r2SCAN run on Lu2 O9 Zr3 [No. 1] finished: total (electronic + ionic) dielectric constant = 25.9
r2SCAN run on Ba2 Ca1 F6 [No. 139] finished: total (electronic + ionic) dielectric constant = 9.3